DFT results

hexagonal platinum monoboride in P6$_3$/mmc
functional: r2SCAN
density: 15.54 g/cm³
energy relative to the most stable decomposition products: 280 meV/atom
atomisation energy per atom: 5.87 eV per atom
density of states at the Fermi level: 0.43 per eV per atom
lab value: density = 17.25 g/cm³ (hexagonal, theoretical density from lattice)

monoclinic Ga$_3$Bi$_5$ in P2$_1$/m
functional: r²SCAN+rVV10
density: 8.96 g/cm³
energy relative to the most stable decomposition products: 23 meV/atom
atomisation energy per atom: 2.71 eV per atom
density of states at the Fermi level: 0.24 per eV per atom

Cr2O3 in R32
functional: r²SCAN+U
density: 5.20 g/cm³
energy relative to the most stable decomposition products: 35 meV/atom
lab value: Cr2O3 (R-3c): density = 5.21 g/cm³ (specific gravity)

monoclinic RuIr$_2$O$_7$ in P2$_1$/c
functional: r²SCAN+rVV10
density: 9.48 g/cm³
energy relative to the most stable decomposition products: 32 meV/atom
atomisation energy per atom: 5.13 eV per atom
density of states at the Fermi level: 0.39 per eV per atom

hexagonal CaAuAs in P6$_3$/mmc
functional: r²SCAN+rVV10
density: 7.86 g/cm³
atomisation energy per atom: 4.01 eV per atom
density of states at the Fermi level: 0.028 per eV per atom

orthorhombic Cu$_3$WO$_5$ in Amm2
functional: r²SCAN+U
density: 6.58 g/cm³
energy relative to the most stable decomposition products: 73 meV/atom

orthorhombic Ti$_2$Co$_2$NiCuInSn in Pmm2
functional: PBEsol
density: 8.53 g/cm³
energy relative to the most stable decomposition products: 39 meV/atom
density of states at the Fermi level: 0.54 per eV per atom

rhombohedral PbSi$_6$ in R-3m
functional: r2SCAN
density: 3.90 g/cm³
energy relative to the most stable decomposition products: 89 meV/atom
atomisation energy per atom: 4.32 eV per atom
density of states at the Fermi level: 0.24 per eV per atom

monoclinic Na$_3$BiO$_4$ in P2/c
functional: r2SCAN
density: 5.51 g/cm³
energy relative to the most stable decomposition products: -73 meV/atom
atomisation energy per atom: 3.63 eV per atom

HgVTe2 in P63/mmc
functional: r2SCAN
density: 7.39 g/cm³
energy relative to the most stable decomposition products: 128 meV/atom
atomisation energy per atom: 2.71 eV per atom

orthorhombic Nb$_4$Fe$_2$Ge in Cmmm
functional: r2SCAN
density: 8.52 g/cm³
energy relative to the most stable decomposition products: 36 meV/atom
atomisation energy per atom: 5.76 eV per atom
density of states at the Fermi level: 0.73 per eV per atom

monoclinic GaSiO$_2$(BO$_3$) in P2$_1$/c
functional: r2SCAN
density: 3.53 g/cm³
energy relative to the most stable decomposition products: 101 meV/atom
atomisation energy per atom: 5.98 eV per atom

orthorhombic MgGa$_2$GeN$_4$ in Cmc2$_1$
functional: r2SCAN
density: 5.27 g/cm³
atomisation energy per atom: 4.47 eV per atom

orthorhombic Zr$_3$Nb$_2$Sn$_2$Si in Fmm2
functional: r2SCAN
density: 7.56 g/cm³
energy relative to the most stable decomposition products: 50 meV/atom
atomisation energy per atom: 5.74 eV per atom
density of states at the Fermi level: 0.63 per eV per atom

AlTi4Mo16Se12S20 in P-43m
functional: r2SCAN
density: 5.34 g/cm³
energy relative to the most stable decomposition products: 97 meV/atom
atomisation energy per atom: 4.69 eV per atom

Cs5Se2I in I4/mcm
functional: r2SCAN
density: 4.06 g/cm³
energy relative to the most stable decomposition products: 30 meV/atom
atomisation energy per atom: 2.59 eV per atom

hexagonal vanadium monoxide in P-6m2
functional: r²SCAN+U
density: 5.66 g/cm³
energy relative to the most stable decomposition products: 363 meV/atom
lab value: VO (Fm-3m): density = 5.76 g/cm³ (288 to 298 K)

ScPt2Sn in Fm-3m
functional: r2SCAN
density: 12.98 g/cm³
energy relative to the most stable decomposition products: 97 meV/atom
atomisation energy per atom: 5.59 eV per atom
density of states at the Fermi level: 0.47 per eV per atom

triclinic AgAuCF$_6$ in P-1
functional: r²SCAN+rVV10
density: 5.91 g/cm³
energy relative to the most stable decomposition products: 46 meV/atom
density of states at the Fermi level: 0.09 per eV per atom

tetragonal AmCo$_2$ in I4$_1$/amd
functional: r2SCAN
density: 11.20 g/cm³
energy relative to the most stable decomposition products: 153 meV/atom
atomisation energy per atom: 3.77 eV per atom
density of states at the Fermi level: 1.23 per eV per atom

Zr2MoO7 in P-1
functional: r²SCAN+rVV10
density: 5.14 g/cm³
energy relative to the most stable decomposition products: 72 meV/atom
atomisation energy per atom: 6.84 eV per atom

rhombohedral Li$_2$AlMoO$_4$ in R-3m
functional: r²SCAN+U
density: 4.90 g/cm³
energy relative to the most stable decomposition products: 122 meV/atom
density of states at the Fermi level: 0.11 per eV per atom

sinhalite (MgAlBO$_4$)
functional: r2SCAN
density: 3.47 g/cm³
energy relative to the most stable decomposition products: -8 meV/atom
atomisation energy per atom: 6.28 eV per atom
lab value: density = 3.48 g/cm³ (sinhalite, single crystal, natural gem, some iron)

Mn6Pd5Al7 in P-62m
functional: r2SCAN
density: 6.49 g/cm³
energy relative to the most stable decomposition products: 64 meV/atom
atomisation energy per atom: 4.14 eV per atom
density of states at the Fermi level: 0.36 per eV per atom

rhombohedral ZrB$_3$ in R-3m
functional: r2SCAN
density: 5.25 g/cm³
energy relative to the most stable decomposition products: 280 meV/atom
atomisation energy per atom: 6.58 eV per atom
density of states at the Fermi level: 0.15 per eV per atom

MgMn3O4 in P-43m
functional: r2SCAN
density: 4.18 g/cm³
energy relative to the most stable decomposition products: 44 meV/atom
atomisation energy per atom: 4.98 eV per atom

monoclinic Ba$_3$Zn$_3$Sc$_2$S$_9$ in C2/c, spin-paired calculation
functional: r2SCAN
density: 4.04 g/cm³
atomisation energy per atom: 4.47 eV per atom

rhombohedral Ga$_2$Nb$_3$S$_6$ in R32
functional: r²SCAN+rVV10
density: 4.49 g/cm³
energy relative to the most stable decomposition products: 88 meV/atom
atomisation energy per atom: 5.13 eV per atom
density of states at the Fermi level: 0.26 per eV per atom

Ga5BiP4 in P21
functional: r²SCAN+rVV10
density: 5.18 g/cm³
energy relative to the most stable decomposition products: 53 meV/atom
atomisation energy per atom: 3.55 eV per atom

orthorhombic Zn$_2$Ga$_3$MoO$_8$ in P222$_1$
functional: r2SCAN
density: 6.31 g/cm³
atomisation energy per atom: 4.78 eV per atom

orthorhombic Zn$_3$InBi$_3$ in C222
functional: r²SCAN+rVV10
density: 7.59 g/cm³
energy relative to the most stable decomposition products: 148 meV/atom
atomisation energy per atom: 2.05 eV per atom
density of states at the Fermi level: 0.25 per eV per atom

Ba2CuTaTe5 in C2/m, monoclinic
functional: r2SCAN
density: 6.22 g/cm³
energy relative to the most stable decomposition products: 73 meV/atom
atomisation energy per atom: 4.09 eV per atom
density of states at the Fermi level: 0.28 per eV per atom